DFT results

Formula & Symmetry & System & Functional & Remark & Result & experiment \\
\hline
PtCu$_{3}$ & C2/m & (010) surface plane, 8.1 Å film & LDA & - & calculated bandgap energy 0.00 eV & bulk PtCu3 (disordered fcc (A1), Fm-3m): band gap 0 eV (metallic, no gap) \\
SnPtSe$_{4}$ & P$\bar{3}$m1 & iron dopant on a tin site, 1 in 4 & rev-vdW-DF2 & doubtful & substitutional energy 0.08 eV & - \\
Si$_{3}$C$_{2}$Ge & Imm2 & (100) surface plane, 8.0 Å film & MACE-MPA-0 (machine-learned potential) & - & E$_{surf}$ 1.30 J/m² & - \\
cubic double perovskite Ba$_{2}$YTaO$_{6}$ & - & (110) surface plane, 9.0 Å film & PBE & - & average distance from each atom to its closest neighbor 2.164 Å; separation of the film's two opposite outermost atomic planes 8.587 Å; shortest interatomic distance 1.869 Å & - \\
covellite CuS & - & arsenic dopant on a sulfur site (4-fold site), 5.56% As & PBE & - & DOS within ~0.4 eV of E$_{F}$ 0.343 states/eV per atom & - \\
Sc2AlN3 & I4/mmm & - & LDA & - & calculated min. direct gap 0.310 eV & - \\
RbLaO2 & R-3m & - & PBE+D3 & doubtful: it includes the strain energy of another functional's geometry & ΔE$_{f}$ -2.63 eV per atom & - \\
ScGaAlN$_{3}$ & P3m1 & (11$\bar{2}$0) surface plane, 4.6 Å film & PBE & - & calculated min. direct gap 0.449 eV & - \\
In$_{2}$AlPAs$_{2}$ & Cm & - & PBE+D3(BJ) & doubtful: the result may owe much to the strain of another method's geometry & m$_{e}$* 0.07 m_0 & - \\
BaPbSr$_{2}$Hf$_{4}$O$_{12}$ & I4/mmm & - & PBEsol & doubtful: it includes the strain energy of another functional's geometry & ΔE$_{f}$ -3.33 eV per atom & - \\
wurtzite AlP & P63mc & (10-10) surface, 10.0 Å film & HSE06@PBE & - & calculated bandgap energy 2.59 eV & bulk AlP (F-43m): band gap 2.45 eV (300 K) \\
CsScBr$_{2}$Cl & P4/mmm & - & SCAN & - & volume 30.3 Å³/atom & - \\
BaScO2I & Cmcm & (100) surface, 9.1 Å film & PBEsol & - & average distance from each atom to its closest neighbor 2.359 Å; separation of the film's two opposite outermost atomic planes 8.595 Å; shortest interatomic distance 1.892 Å & - \\
TaNbO$_{5}$ & Pm & neutral oxygen monovacancy (site 5 of 5), 28-atom cell & PBEsol & doubtful: the moment doesn't fit the electron count, so bands are partly filled on this k-mesh & total magnetization of the cell 1.032 Bohr magnetons; largest single-site spin moment (m$_{max}$) 0.411 Bohr magnetons & - \\
TaWC & P3m1 & (11-20) surface, 9.2 Å film & PBEsol & - & DOS within ~0.2 eV of E$_{F}$ 0.667 states/eV per atom & - \\
alpha-MnTe & P63/mmc & (10-10) surface, 3.7 Å film & PBE & not the ground state & average distance from each atom to its closest neighbor 2.829 Å; separation of the film's two opposite outermost atomic planes 2.312 Å; shortest interatomic distance 2.829 Å & - \\
NiFe & P4/mmm & - & PBEsol & - & DOS within ~0.2 eV of E$_{F}$ 1.190 states/eV per atom; spin polarization ratio near the Fermi energy -58.70 %; largest single-site spin moment (m$_{max}$) 2.523 Bohr magnetons & Fe0.5Ni0.5 (alloy, Fm-3m): ordered moment 2.54 μB (single crystal, for Fe, 300 K, disordered, neutron scattering) \\
Pt$_{3}$ZnS$_{5}$O & Amm2 & - & SevenNet-0 (machine-learned potential) & - & ΔE$_{f}$ -0.34 eV per atom & - \\
ScAuGa & P63mc & (11-20) surface, 4.4 Å film & PBE & - & DOS within ~0.2 eV of E$_{F}$ 1.019 states/eV per atom & - \\
CSi$_{3}$ & R3m & (11$\bar{2}$0) surface plane, 9.9 Å film & MS2 & doubtful: it includes the strain energy of another functional's geometry & E$_{surf}$ 0.90 J/m² & - \\
CuPt-ordered GaAlAs$_{2}$ & - & (11$\bar{2}$0) surface plane, 8.1 Å film & PBE+D3(BJ) & - & electron affinity 4.05 eV & - \\
AgAlS$_{2}$ & P3m1 & (11$\bar{2}$0) surface plane, 5.2 Å film & PBEsol & - & IP 5.50 eV & - \\
TaWN$_{2}$ & P3m1 & (11$\bar{2}$0) surface plane, 6.1 Å film & PBEsol & doubtful: the gap is so narrow that the bands may be crossed or inverted & calculated bandgap energy 0.04 eV & - \\
chalcopyrite ZnSnP$_{2}$ & - & indium dopant on a tin site, 1 in 8 & r²SCAN & - & substitutional energy 0.25 eV & - \\